Calculated properties

formula, symmetry, system, measured, method, theoretical E_gap [eV]
cinnabar-type mercuric selenide, -, -, HgSe (F-43m): band gap 0.0 eV (zero-gap material), DFT-HSE06, 1.19
HfZrO4, Cmmm, at 6 GPa, -, DFT-HSE06, 5.29
IrLu, "P63/mmc, hexagonal", -, -, r2SCAN+D3(BJ)+SOC, 0.00
ordered Si0.25Ge0.75, "R3m, rhombohedral", -, -, DFT-HSE06, 1.01